DFT results

PBEsol at r2SCAN's lattice gives a gold substitutional adjacent to a boron substitutional in silicon-I (charge +1, C3v symmetry, local vibrational mode: the only one, 2-fold degenerate) a harmonic wavenumber (64-site cell, one k-point) of 626 cm-1.
r2SCAN+rVV10 gives the band of the bend of OH bonded to Si (the 2nd highest in wavenumber of 3 such; one mode per cell) at the reacting site after the step O-H* + HfCp(NMe2)3 → O-Hf(C5H5)(NMe2)2* + HNMe2 on α-cristobalite SiO2(101) with a single-silanol density of 4.9 nm⁻² (cell area 1.6 nm²) (remark: such values missed their lab check in r2SCAN+rVV10; the product may have lower forms) a harmonic wavenumber of 1032 cm-1 and a harmonic wavenumber with D in place of H of 786 cm-1.
HSE06-D3(BJ) gives the band of the rock of CH3 bonded to Si (the 3rd highest in wavenumber of 3 such; 2 modes per cell) at the reacting site after the step N-H* + SiMe3Cl → N-SiMe2Cl* + CH4 on β-Si3N4(0001) with 6.0 NH2/nm² and 6.0 NH/nm² (cell area 1.5 nm²) (remark: such values missed their lab check in r2SCAN+rVV10; the product may have lower forms) a harmonic wavenumber (intensity-weighted mean) of 716 cm-1.